First-principles data

crystal & symmetry & case & functional & remark & result \\
\hline
α-quartz SiO2 & P3221 & Zr on Si's site next to a vacancy of O, charge -1, spin 1/2, about C1 symmetry, nucleus: O with 2 Si at 1.59 to 1.68 Å, 3.81 Å from the atom with the most spin & r2SCAN on HSE06 geometries & in a test radical the isotropic part was over 25% off the all-electron value & Fermi contact hyperfine coupling a$_{iso}$ of ¹⁷O -21.1 MHz; ¹⁷O axial hyperfine parameter b with A∥ = a + 2b -2.01 MHz \\
a-InGaZnO$_4$ model prepared by cooling at 3 K/ps & - & Zn atom (with a share of the trapped electrons; neighbours O at 2.01, 2.02 and 2.04 Å; nearest metal In at 2.65 Å; 1.52 Å from the defect) at an O vacancy (charge 0; the missing O was bonded to 2 In, 1 Ga and 1 Zn; nearest metals Zn at 1.5 Å, In at 1.9 Å, Ga at 2.1 Å, In at 3.0 Å and Ga at 3.6 Å) & r²SCAN & a learned potential made the glass; includes a lasting rearrangement of the glass & increase in s-electron count within the atomic sphere relative to the same atom without the defect 0.09 \\
breaking of the Ga–N bond in the GaN model compound Ga(OH)$_2$(H$_2$O)-NHGa(OH)$_2$(H$_2$O) by ethanoic acid under aqueous conditions & - & extra explicit waters: 3, etchant: 1 M, path: new group binds to the metal first & r2SCAN-D4/SMD//B3LYP-D4 & this method missed its lab check; the metal has fewer neighbors than in many solids, so may react far more easily than its film; the metal may hold too few waters; ωB97M-V's barriers on metals are below measured ones; forms with a further bridge, which can be much lower, were left out & Δ‡G at 25 °C (greatest increase from the reactants or any preceding local minimum) 44.0 kJ/mol; log10 of the per-bond transition state theory rate in s⁻¹ at 25 °C in 1 M etchant 5.1 \\
Pbcn-phase HfO$_2$ with Sn substituting 12.5% of the cations & - & stress-free, Hf$_{28}$Sn$_4$O$_{64}$ SQS supercell, one configuration & r2SCAN+rVV10 & not checked against measurements & E − E_Pca2_1 19.4 meV per formula unit \\
amorphous Si$_3$N$_4$ with surface densities of 4.3 NH$_2$ and 4.3 NH per nm² & - & reaction N-H* + Ru(tmm)(CO)3 → N-Ru(CO)3(tmm·H)* (Ru(tmm)(CO)3 = tricarbonyl(trimethylenemethane)ruthenium) at a full inhibitor layer of acetic acid (bound by AcOH + NH2* → C2H3O2* + NH3; 4.3 per nm²), 1.16 nm² surface unit cell, gas-phase pressure of 10 Pa & transition-state theory on r2SCAN+rVV10 & not checked against measurements; its edge-sharing tetrahedra may be unusually reactive; one patch of a glass that a learned potential made; other bonds change too; the product can fall back, so it assumes a further step that takes 1 s; the slab has a lower form; with estimated vibrations & log10 of net reaction events per site per second at 150 °C, disregarding competing reactions -24.6; log10 of net reaction events per site per second at 250 °C, disregarding competing reactions -22.1; log10 of net reaction events per site per second at 350 °C, disregarding competing reactions -20.7 \\
antipolar orthorhombic (Pbca) ZrO2 with Ti on 6.25% of the cation sites & - & clamped to the polar phase's (111) plane at 0% biaxial strain, in its own lowest orientation, one quasi-random Zr30Ti2O64 cell & r2SCAN+rVV10 & - & Bader charge of Ti (average) 2.36 e; Bader charge of Zr (average) 2.69 e; Bader charge of O (average) -1.33 e \\
the reaction CHCHC(O)CCHC* + O* → CCHC(O)CCHC* + OH* on Mo(110) & - & - & RPBE//rev-vdW-DF2 & not checked against measurements & ΔE$_r$ (each adsorbed species calculated separately) 0.78 eV \\
monoclinic ZrO$_2$ & P2$_1$/c, monoclinic & oxygen interstitial (O$_{i}$), lowest-energy structure taken separately for each charge & r²SCAN & not checked against measurements & trap level E$_t$ − E$_v$ (0/2−) 1.67 eV; pressure coefficient of the energy separation from the VBM up to the (0/-2) level -1 meV/GPa; pressure dependence of the (0/-2) level depth below E$_C$, d(E$_C$ − E$_T$)/dP 1 meV/GPa \\